At the MACE-MPA-0 (machine-learned potential) level, a neutral Ge-on-Si antisite (site 7 of 7) in GeSi13 (P1) (42-atom cell, Ge-rich) shows a defect formation enthalpy ΔHf of 0.05 eV. According to r2SCAN, neutral antisite Au on the In sublattice in Au2 In1 Sb1 (P6̄m2) (vs. pure elements, 32 atoms/cell) (remark: doubtful) has a defect formation enthalpy ΔHf of 0.73 eV. At the HSE06 level, a neutral Mo-on-Te antisite (3-fold site) in MoSn3S4Te4 (Cm) (24-atom cell, from the pure elements) (remark: doubtful: it includes the strain energy of another functional's geometry) shows a defect formation enthalpy ΔHf of 1.38 eV. According to HSE06, a neutral O interstitial in Cu3 S3 Ta1 Te1 (R3m) (vs. pure elements, 32 atoms/cell) has a defect formation enthalpy ΔHf of -0.55 eV. At the rev-vdW-DF2 level, a neutral B interstitial in Hf3 In3 Zr1 (P6₃/m) (vs. pure elements, 28 atoms/cell) (remark: doubtful: it includes the strain energy of another functional's geometry) shows a defect formation enthalpy ΔHf of -1.58 eV. According to r2SCAN, a neutral Sc vacancy (site 2 of 2) in In1 N6 Sc4 Y1 (P3̄m1) (vs. pure elements, 36 atoms/cell) has a defect formation enthalpy ΔHf of 10.31 eV. At the r2SCAN level, a neutral Sc vacancy in F3 Sc1 (R3̄c) (supercell size: 32 atoms, chemical potential limit: F-rich) (remark: doubtful: it includes the strain energy of another functional's geometry) shows a defect formation enthalpy ΔHf of 3.29 eV. According to HSE06+D3(BJ), a neutral Se-on-Pt antisite (site 3 of 3) in SnPt3Se8 (P2/m) (24-atom cell, from the pure elements) (remark: doubtful: it includes the strain energy of another functional's geometry) has a defect formation enthalpy ΔHf of 2.06 eV. At the PBEsol level, a neutral La interstitial in La6CN2O3 (C2/m) (36-atom cell, from the pure elements) shows a defect formation enthalpy ΔHf of 5.09 eV. According to OFR2, a neutral Pt vacancy (5-fold site) in Sr2Pt3AuGe4 (P-4m2) (30-atom cell, from the pure elements) (remark: doubtful: it includes the strain energy of another functional's geometry) has a defect formation enthalpy ΔHf of 2.35 eV. At the HSE06 level, neutral antisite Ga on the Sb sublattice in ordered GaAs₀.₈Sb₀.₂ (I4̄) (vs. pure elements, 40 atoms/cell) (remark: doubtful: it includes the strain energy of another functional's geometry) shows a defect formation enthalpy ΔHf of 2.22 eV. At the r²SCAN+D4 level, a neutral Al vacancy (site 1 of 6) in GaAl6P3As4 (Imm2) (28-atom cell, from the pure elements) shows a defect formation enthalpy ΔHf of 4.55 eV. According to WC, a neutral O interstitial in Ag5InF8 (I-4) (28-atom cell, from the pure elements) (remark: doubtful: it includes the strain energy of another functional's geometry) has a defect formation enthalpy ΔHf of 1.65 eV. At the PET-OMat-S (machine-learned potential) level, a neutral Fe vacancy in MgTiFe4 (F-43m) (24-atom cell, from the pure elements) shows a defect formation enthalpy ΔHf of 2.24 eV. According to PBEsol, neutral antisite Pd on the Si sublattice in Pd8 S1 Si2 (P1̄) (vs. pure elements, 33 atoms/cell) (remark: doubtful: it relaxed to a cell whose proportions differ from the given one's by over 8%) has a defect formation enthalpy ΔHf of 3.16 eV. According to TM, neutral antisite W on the Se sublattice (site 5 of 8) in Mo1 Se8 Ta2 W1 (P1) (vs. pure elements, 24 atoms/cell) (remark: doubtful: it includes the strain energy of another functional's geometry) has a defect formation enthalpy ΔHf of 4.75 eV. According to r²SCAN-L, a neutral Ge vacancy in Ge1 O4 Ti1 (I4₁md) (vs. pure elements, 48 atoms/cell) (remark: doubtful: it includes the strain energy of another functional's geometry) has a defect formation enthalpy ΔHf of 10.12 eV. At the HSE06+D3(BJ) level, neutral antisite Te on the Se sublattice (site 3 of 4) in S1 Se4 Te1 Zr3 (P3m1) (vs. pure elements, 36 atoms/cell) (remark: doubtful: it includes the strain energy of another functional's geometry) shows a defect formation enthalpy ΔHf of 0.70 eV. At the rMS-RPBEl level, a neutral S vacancy (site 3 of 3) in Ga1 Ni2 S3 (Cc) (vs. pure elements, 36 atoms/cell) (remark: doubtful: it includes the strain energy of another functional's geometry) shows a defect formation enthalpy ΔHf of 1.76 eV. According to MS-B86bl, a neutral Te vacancy in Sb2 Sc3 Te1 (P6₃/mmc) (vs. pure elements, 48 atoms/cell) (remark: doubtful: it includes the strain energy of another functional's geometry) has a defect formation enthalpy ΔHf of 3.96 eV. According to vdW-DF-cx, a neutral Mo vacancy in NbMoNi2Al4 (P-4m2) (32-atom cell, from the pure elements) (remark: doubtful: it includes the strain energy of another functional's geometry) has a defect formation enthalpy ΔHf of 0.71 eV. At the HSE06 level, a neutral Ta vacancy in Co2 Nb1 Ru4 Ta1 (P4/mmm) (vs. pure elements, 32 atoms/cell) (remark: doubtful: it includes the strain energy of another functional's geometry) shows a defect formation enthalpy ΔHf of 5.85 eV. According to r²SCAN+SOC, neutral antisite Al on the In sublattice (site 1 of 3) in Al1 Ga3 In3 Sb7 (P1) (vs. pure elements, 28 atoms/cell) (remark: doubtful: it includes the strain energy of another functional's geometry) has a defect formation enthalpy ΔHf of -0.04 eV. According to PBEsol, a neutral Ba vacancy in BaGa2O4 (Ama2) (42-atom cell, from the pure elements) has a defect formation enthalpy ΔHf of 9.41 eV.